At the PBEsol level, VMo2 (Cmcm, #63) shows a bulk modulus B of 255 GPa.
At the PBEsol+D3(BJ) level, Se substituting for As in In2GaP2As (P-3m1) (1 in 4) shows a density of states within about 0.4 eV of the Fermi energy of 0.438 states/eV per atom.
According to LMBJ, V_Li× in Rb2NaLiTe2 (P-4m2, #115) (24-atom cell) has a net spin magnetization integrated over the cell of 1 Bohr magnetons and a highest spin magnetic moment among all atomic sites of 0.134 Bohr magnetons.
At the PBEsol level, Pb_Sn (site 1 of 3) in Zn3Al2Sn3N8 (Pm, #6) (1 in 6) shows a density of states within about 0.4 eV of the Fermi energy of 0.150 states/eV per atom.